Compound  Space group  Case  Theory  Density of states within about 0.2 eV of the Fermi level [states/eV per atom]  Mean Fermi velocity [10⁵ m/s]  Energy relative to the unstrained cell [meV/atom]  Mean in-plane stress, positive in tension [GPa]
intermetallic MgHfPtZn  F-43m  biaxial ε_∥ = +0.75%, (001) plane  PBEsol  0.452  4.270  0.612  0.807